| crystal | space group | case | functional | result | measured |
|---|---|---|---|---|---|
| tetragonal zirconium oxysulfide | - | - | HSE06 | calculated minimum direct band gap 1.60 eV; calculated energy gap including spin-orbit interaction 1.55 eV; ρ 5.68 g/cm3; energy relative to competing phases 27 meV atom⁻¹ | ZrOS (cubic, P213): density = 4.87 g/cm³ |
| Cs2PdSi5S12 | I4/mcm | - | r2SCAN | ρ 2.30 g/cm3; energy relative to competing phases 2 meV atom⁻¹; crystal binding energy relative to isolated atoms 4.14 eV/atom | - |
| Mg17Si12 | I-43m | - | r2SCAN | average volume per atom 18.3 Å3/atom | - |
| Bi4W2TeO15 | C2/c | neutral vacant O site | r²SCAN+U | net magnetic moment of the vacancy supercell relative to the pristine supercell 0.00 μ_B | - |
| W2MoN3 | P4/mmm | - | r2SCAN | K0 360 GPa | - |
| Ac2MgHfTe6 | P21/c | - | HSE06 | calculated minimum direct band gap 1.17 eV | - |
| Ba4Pd2HfO8 | Immm | (001) surface, slab: large | the study of adsorption in HSE06+D4 (starting from r²SCAN's structures) | E_ads of CO (HSE06+D4) -0.84 eV | - |
| CsIr2B2 | Fddd | (101) face | r²SCAN+rVV10 | vacuum work function 3.04 eV | - |